First-principles data

| compound | space group | case | theory | remark | result |
|---|---|---|---|---|---|
| Si(100)-(2×1), with one H on each dimer atom | - | etch step (*Si)2(*SiH)SiF + HF(g) + HF(g) → (*Si)(*SiH)SiF2 + *SiH + HF(g) (HF breaking the Si-Si back bond, with a second HF as the proton's relay), 1.18 nm² cell | RPBE//r2SCAN+rVV10 | r2SCAN+rVV10 missed its lab check on barriers | activation barrier (from the adsorbed state) 1.64 eV; transition-state energy (relative to the separated reactants) 1.43 eV; reverse barrier (from an intermediate) 1.76 eV |
| amorphous Al$_2$O$_3$ surface with an OH density of 7.2 nm⁻² | - | reaction [C5H7O2]* + Ru(tmm)(CO)3 → [C5H7O2]Ru(tmm)(CO)2* + CO (Ru(tmm)(CO)3 = tricarbonyl(trimethylenemethane)ruthenium) at a full inhibitor layer of acetylacetone (enol) (bound by Hacac + OH* → C5H7O2* + H2O; 3.6 per nm²), cell footprint 1.11 nm², gas pressure set to 10 Pa | transition-state theory on ωB97M-V//r2SCAN+rVV10 | not checked against measurements; an unconfirmed saddle; one patch of a glass that a learned potential made; the slab has a lower form; with estimated vibrations | Arrhenius activation energy of the reaction from the adsorbed state (250 °C) 1.68 eV; log10 of the rate constant of the reaction from the adsorbed state in s⁻¹ (250 °C) -4.2; log10 of the reverse rate constant in s⁻¹ (250 °C) 8.4; log10 of the reaction probability per collision (250 °C) -16.6 |
| In-Zn-O in the amorphous phase (In:Zn at. ratio 1:1) | - | In atom (neighbours O at 2.11, 2.16, 2.20, 2.27 and 2.36 Å; H at 1.96 Å; nearest metal Zn at 3.38 Å; 1.96 Å from the defect) at an O vacancy holding two H (charge +2; as one H on metal and a hydroxyl; the missing O was bonded to 4 In; nearest metals In at 2.0 Å, In at 2.1 Å, In at 2.4 Å, In at 2.6 Å and In at 3.5 Å) | r2SCAN meta-GGA | such values missed their lab check, which had only other elements; a learned potential made the glass | quadrupole coupling C_Q of ¹¹⁵In 193 MHz; field-gradient asymmetry η 0.68 |
| HfO2 | - | recoiling Hf atom, monoclinic baddeleyite structure, axes a < b < c, β = 99°, bonded to 7 O, 192-atom cell at 0 K, kicked along [1 0.27 -0.19], 39° from pointing at a bonded neighbour, on a line that passes 0.9 Å from the O atom 4.3 Å ahead | r2SCAN molecular dynamics | this method missed its lab check in oxides; may be off, as a trajectory didn't conserve energy well; the damage lies in a narrow window, as a stronger kick left none; from the kinematics of one head-on collision with a free atom | minimum Xe ion energy to give the threshold recoil (for any lasting damage) 11.7 eV; minimum electron energy to give the threshold recoil (for any lasting damage) 588 keV |
| bare WC(0001), ending in W | - | reaction Hf(NMe2)4 → C8H23HfN4* + H* (by C-H scission; Hf(NMe2)4 = tetrakis(dimethylamido)hafnium), cell footprint 0.88 nm², gas pressure set to 10 Pa | transition-state theory on r2SCAN+rVV10 | this method missed its lab check on sticking probabilities; crowded by its periodic images | Arrhenius activation energy of the reaction from the adsorbed state (250 °C) 0.52 eV; log10 of the prefactor of the reaction from the adsorbed state in s⁻¹ (250 °C) 13.4; log10 of the rate constant of the reaction from the adsorbed state in s⁻¹ (250 °C) 8.4; log10 of the reverse rate constant in s⁻¹ (250 °C) -6.7; log10 of the reaction probability per collision (250 °C) 0.0 |
| ZrO$_2$ in space group Pca2₁ (No. 29) | - | (001) film at -1% in-plane biaxial strain, single-domain switching, polar and nonpolar (spacer) layers trading places | r2SCAN+rVV10 | - | volume per cation site (at the transition state) 33.51 Å³; calculated band gap (at the transition state) 4.74 eV |
| Ga-Zn-O in the amorphous phase (Ga:Zn at. ratio 1:1) | - | O atom (bonded to 2 Ga and 1 Zn at 1.85 to 2.05 Å), defect-free quenched configuration #2 | HSE06 on r2SCAN geometries | such values missed their lab check; a learned potential made the glass | quadrupole coupling C_Q of ¹⁷O 5.64 MHz |
| a-Si$_3$N$_4$ surface at coverages of 4.3 nm⁻² for NH$_2$ and 4.3 nm⁻² for NH | - | etch step (*N)SiF3 + HF(g) + NH3(g) → *NH + NH3(g) + SiF4(g) (HF breaking the last Si-N back bond, with NH3 as the proton's relay; once the site has reacted with 2 HF; the site also has a dative bond to *NH2), silicon atom with starting bonds of 1.61, 1.61 and 1.63 Å to fluorine and 1.73 and 2.15 Å to nitrogen, losing the 1.73 Å bond, 1.16 nm² simulation cell | r2SCAN+rVV10 | this method missed its lab check on barriers; a higher saddle may lie on the way; its edge-sharing tetrahedra may be unusually reactive; one patch of a glass that a learned potential made; one site of one small amorphous model; the by-product is still bonded; the surface is metastable, as it has a lower form | reverse barrier (from the adsorbed products) 1.10 eV |
| hydroxylated rutile SnO2(110), with 4.7 terminal OH and 4.7 bridging OH per nm², after replacing 4.7 OH per nm² by F | - | removal of one surface atom as SnF4(g), 1.29 nm² cell | RPBE//r2SCAN+rVV10 | not checked against measurements; an upper bound; sensitive to the slab's thickness | removal energy (at the easiest site found, with any ligands taken from the surface) 5.19 eV |
| silicon carbide (SiC) | P6$_3$mc | 4H, (10$\bar{1}$1)[$\bar{1}$2$\bar{1}$0] shear, all other stress components relaxed | RPBE | - | true shear stress (at 21% shear strain) 31.6 GPa; true shear stress (at 24.5% shear strain) 33.8 GPa; true shear stress (at 28% shear strain) 35.0 GPa; true shear stress (at 31.5% shear strain) 34.9 GPa; true shear stress (at 35% shear strain) 33.4 GPa |
| dried amorphous SiO2, with strained, exposed Si and 1.4 free OH per nm² | - | Si atom (in H6NSi2; bonded to 3 H and N; one of 2 alike) of reacted trisilylamine (split into H6NSi2 (on Si) and SiH3 (on O)), coverage 0.69 per nm² | r2SCAN ΔSCF on r2SCAN+rVV10 geometries | not checked against measurements; one small patch, and a learned potential made the glass; the surface is metastable, as it has a lower form; other products may be lower | core-level Si 2p3/2 binding-energy shift (relative to Si bonded to 3 H and N in gaseous SiH3(NSi2H6)) -0.23 eV; initial-state part of the Si 2p3/2 shift (relative to Si bonded to 3 H and N in gaseous SiH3(NSi2H6)) 0.42 eV; final-state (screening) part of the Si 2p3/2 shift (relative to Si bonded to 3 H and N in gaseous SiH3(NSi2H6)) -0.65 eV |
| amorphous 5:1:6 indium-gallium-zinc oxide | - | O atom (bonded to 2 In and 2 Zn; 3.15 Å from the defect) at interstitial H (charge -1; as a hydroxyl; nearest metals Zn at 2.1 Å, In at 2.4 Å, Zn at 2.5 Å, Zn at 2.6 Å and Zn at 2.9 Å) | LAK on r2SCAN geometries | such values missed their lab check; a learned potential made the glass; the structure isn't a minimum in HSE06; it may ionize in a larger cell; metals trap two of the electrons, and in HSE06 such forms are almost never as stable as charge +1; includes a lasting rearrangement of the glass | quadrupole coupling C_Q of ¹⁷O -2.45 MHz |
| RuAl(110) (clean surface) | - | C atom (bonded to 2 O, and to Ru of the surface) of intact adsorbed CO2, surface coverage 1.00 nm⁻² | r2SCAN ΔSCF on r2SCAN+rVV10 geometries | not checked against measurements | core-level C 1s binding-energy shift (relative to C bonded to 2 O in gaseous CO2, after adding the adsorbate-free surface's work function) -5.90 eV; initial-state part of the C 1s shift (relative to C bonded to 2 O in gaseous CO2, after adding the adsorbate-free surface's work function) -0.89 eV; final-state (screening) part of the C 1s shift (relative to C bonded to 2 O in gaseous CO2, after adding the adsorbate-free surface's work function) -5.01 eV |
| PH3 adsorbed on Rh(211) | - | - | rev-vdW-DF2 | this method missed its lab check on binding energies | harmonic free energy of adsorption at 10 Pa (200 °C) -0.57 eV; harmonic free energy of adsorption at 10 Pa (300 °C) -0.35 eV; harmonic free energy of adsorption at 10 Pa (400 °C) -0.14 eV |
| bixbyite indium oxide | Ia$\bar{3}$ | indium-site nickel (NiIn), ground-state structure at each charge state q | HSE06 hybrid DFT | not checked against measurements | transition level above valence band (+1/0) 1.07 eV; pressure coefficient of the transition level's height above the valence band (+1/0) 18 meV/GPa; pressure coefficient of the transition level's depth below the conduction band (+1/0) 19 meV/GPa |
| polar orthorhombic (Pca21) Hf0.5Zr0.5O2 with Sc on 3.12% of the cation sites and Ta on 3.12% of the cation sites | - | stress-free, one quasi-random Hf15Zr15ScTaO64 cell | HSE06 hybrid DFT | not checked against measurements | calculated band gap (counting any defect levels) 5.38 eV |